Calculated properties

When TaRh2Al5 (space group #139) is calculated with DFT-r2SCAN, the DOS near E_F (about ±0.2 eV) is 0.159 states/eV per atom, the Voigt–Reuss–Hill shear modulus is 102.2 GPa, the Hill Young's modulus E_H is 253.7 GPa, the C11 is 288.1 GPa, the C12 is 97.49 GPa and the C13 is 111.4 GPa.
We ran DFT-r2SCAN on PtCu5In4 (space group #156) (remark: doubtful: it includes the strain energy of another functional's geometry) and found that its ΔH_f is 0.20 eV atom⁻¹.
When Hf4Pt3Au (space group #6) is calculated with BEEF-vdW, the cell volume per atom is 19.3 Å³/atom.
We ran DFT-PBEsol on CoAg4Ni3 (space group #6) (remark: doubtful) and found that its cell volume per atom is 13.6 Å³/atom.